Calculated properties

ωB97M-V/C-PCM//B3LYP-D4 run on the aqueous cleavage of the W-O bond of WO2(OH)-OWO2OH (a cluster model of WO3) by HF2⁻, 2 further explicit waters, etchant at 1 mol/L, a path on which the metal first binds the new group (remark: this method missed its lab check; includes the metal's uptake of water; the metal may hold too few waters; forms with a further bridge, which can be much lower, were left out) finished: Gibbs energy change ΔG for forming the prereaction complex from the separated reactants at 25 °C = -75.9 kJ/mol, G(TS1) − G(separated reactants) for W–F formation at 25 °C = -72.0 kJ/mol, relative Gibbs energy of intermediate 1 (bond intact, new group other than H2O on the metal center, 25 °C, separated reactants = 0) = -94.3 kJ/mol, G_rel of the second TS (H transfer and W–F bond formation, 25 °C, zero at the isolated reactants) = -99.9 kJ/mol, ΔG of the second intermediate vs. separated reactants (bond intact, new ligand other than H2O on the metal, 25 °C) = -144.4 kJ/mol, product-complex free energy at 25 °C, referenced to the free reactants = -119.6 kJ/mol
RPBE ΔSCF on r2SCAN+rVV10 geometries run on O-precovered Ru(0001) (0.25 ML, hcp sites, 2×2), O atom (bonded to C and Hf, and to Ru of the surface; one of 2 alike) of intact adsorbed Hf(OtBu)4, at a coverage of 0.57/nm² (remark: its lab check passed, but had no case like this; a bond of the surface opens) finished: O 1s core-level binding energy relative to E_F (calibrated against one experimental peak) = 530.29 eV
r2SCAN on r2SCAN+rVV10 geometries run on (0001)-oriented α-Al2O3 with its surface hydroxylated to 15.3 bridging OH per nm², C atom (in C4H13AlNO; bonded to 3 H and C) of the adsorbed product of the step O-AlH2(NEtMe2)* + H2O → O-AlH(OH)(NEtMe2)* + H2 (earlier: AlH3(NEtMe2) binds at O-H and loses H as H2), at a coverage of 0.73/nm² (remark: the product may have lower forms) finished: ground-state q_Bader(C) = -0.02 e, Bader charge on C in the core-hole state, including the charge of the hole = -1.12 e, gain in QTAIM electron population of the adsorbate due to the core hole (exaggerates the charge transfer) = 0.07
LAK on r2SCAN geometries run on amorphous In-Zn oxide (In:Zn = 1:1), Zn atom (bonded to 5 O and 1 H; to 4 O without the defect; 1.99 Å from the defect) at interstitial H (charge -1; as H on metal; nearest metals In at 1.9 Å, Zn at 2.0 Å, In at 2.2 Å, In at 3.0 Å and In at 3.4 Å) (remark: such values missed their lab check; a learned potential made the glass; usually not the lowest form at this charge; includes a lasting rearrangement of the glass) finished: C_Q(⁶⁷Zn) = -19.9 MHz
harmonic transition-state theory on RPBE//rev-vdW-DF2 run on the reaction COH* → OH* + C* on Al-terminated D023-ZrAl3(110) finished: 300 °C reverse rate constant per site at unit coverages, log10(k/s⁻¹) = -4.7
HSE06 on r2SCAN geometries run on a-InGaO (In:Ga = 1:5), Ga atom (bonded to 5 O; 2.81 Å from the defect) at an O vacancy (charge +2; the missing O was bonded to 1 In and 2 Ga; nearest metals Ga at 2.2 Å, Ga at 2.4 Å, Ga at 2.8 Å, Ga at 2.8 Å and In at 2.9 Å) (remark: such values missed their lab check; a learned potential made the glass) finished: ⁷¹Ga quadrupolar coupling constant C_Q = 9.9 MHz
RPBE//r2SCAN+rVV10 run on clean monoclinic HfO2(-111), reaction Sn(NMe2)4 → Sn(NMe2)3* + NMe2* (dissociative adsorption), 1.31 nm² surface cell (remark: r2SCAN+rVV10 missed its lab check on barriers; a higher saddle may lie on the way; a lower path may exist; crowded by its periodic images; the saddle covers only a later part of the step; the saddle covers only part of the step) finished: reverse barrier = 0.07 eV
DLPNO-CCSD(T)/CBS//B3LYP-D4 plus ωB97M-V/SMD solvation run on breaking of the Si-O bond in a cluster model of SiO2, SiF3-OSi(OH)3, on reaction with HF2⁻ in the aqueous phase, no additional explicit waters, 1 M etchant, associative pathway (remark: this method missed its lab check; with so few waters the separated reactants lie too high, so the etchant seems too reactive) finished: product-complex free energy at 25 °C, referenced to the free reactants = -55.1 kJ/mol
binary-encounter-Bethe (BEB) theory on G0W0 levels//ωB97X-D3(BJ) run on gaseous ZnEt2(py), name: diethyl(pyridine)zinc (remark: not checked against measurements) finished: Maxwell-averaged electron ionisation rate coefficient ⟨σv⟩ at T_e = 2 eV = 9.7e-16 m³/s, Maxwell-averaged electron ionisation rate coefficient ⟨σv⟩ at T_e = 3 eV = 6.7e-15 m³/s, Maxwell-averaged electron ionisation rate coefficient ⟨σv⟩ at T_e = 5 eV = 4e-14 m³/s, Maxwell-averaged electron ionisation rate coefficient ⟨σv⟩ at T_e = 10 eV = 2e-13 m³/s
r2SCAN+rVV10 run on SH/H-terminated Ge(100)-(2×1), one SH and one H per dimer, with the SH groups all on one side of the row, etch step (*Ge)2(*GeH)Ge(SH) + H2O(g) → (*Ge)2(*GeH)Ge(OH) + H2S(g) (H2O replacing SH), site Ge starting with bonds to S at 2.26 Å and to Ge at 2.45, 2.46, 2.50 Å, 1.28 nm² cell finished: length of the Ge–O bond formed in the reaction, in the product geometry = 1.79 Å
r2SCAN run on a-GaZnO (Ga:Zn = 1:2), O atom (bonded to 1 Ga and 3 Zn; 3.14 Å from the defect) at an O vacancy holding one H (charge +1; as H on metal; the missing O was bonded to 1 Ga and 3 Zn; nearest metals Ga at 1.9 Å, Zn at 2.0 Å, Zn at 2.5 Å, Zn at 2.6 Å and Zn at 3.5 Å) (remark: such values missed their lab check; a learned potential made the glass) finished: ¹⁷O quadrupolar coupling constant C_Q = -3.40 MHz, EFG asymmetry parameter η = 0.45
HSE06 on r2SCAN geometries run on Ga2O3 in the amorphous state, Ga atom (with a share of the trapped electrons; neighbours O at 1.82, 1.92 and 1.95 Å; nearest metal Ga at 2.33 Å; 3.89 Å from the defect) at interstitial H (charge -1; as a hydroxyl; nearest metals Ga at 2.5 Å, Ga at 2.5 Å, Ga at 2.8 Å, Ga at 2.9 Å and Ga at 3.1 Å) (remark: such values missed their lab check; a learned potential made the glass; metals trap two of the electrons) finished: ⁷¹Ga quadrupolar coupling constant C_Q = -32.3 MHz, EFG asymmetry parameter η = 0.60
optB88-vdW//rev-vdW-DF2 run on the reaction MoO2Br2(g) + 5/3 BH3(g) → Mo(s) + 2/3 BBr3(g) + BH2OH(g) + H2O(g) (remark: this method missed its lab check, putting depositions too far uphill) finished: electronic energy change of the reaction, ΔE = -1.88 eV, Δ_rG at 200 °C, p_i = 1 bar for every gas = -1.57 eV, Δ_rG at 300 °C, p_i = 1 bar for every gas = -1.55 eV, Δ_rG at 400 °C, p_i = 1 bar for every gas = -1.54 eV
r2SCAN+rVV10 run on otherwise unpassivated GaSb(110) surface, reaction C2H5* → H* + C2H4(g) (β-hydride elimination; the group's β H atom goes to a surface Sb atom that is three or more bonds from its site) at two bonded surface atoms (Ga-C2H5 and bare Sb), 1.58 nm² surface cell finished: product-state bond length of the newly formed H–Sb bond = 1.70 Å
r2SCAN run on orthorhombic ZrO2 [Pca21], Si_i (remark: the guest may have taken a host atom's site) finished: Q_Bader(Si), q = -4 = -1.01 e
binary-encounter-Bethe (BEB) theory on G0W0 levels//ωB97X-D3(BJ) run on gaseous NiCl2(PH3), name: dichloro(phosphine)nickel (remark: not checked against measurements) finished: electron-impact total ionization cross section (TICS) at 10 eV = 0.00245 Å², electron-impact total ionization cross section (TICS) at 12 eV = 0.474 Å², electron-impact total ionization cross section (TICS) at 15 eV = 2.29 Å², electron-impact total ionization cross section (TICS) at 20 eV = 5.42 Å², electron-impact total ionization cross section (TICS) at 30 eV = 9.77 Å², electron-impact total ionization cross section (TICS) at 50 eV = 13.4 Å²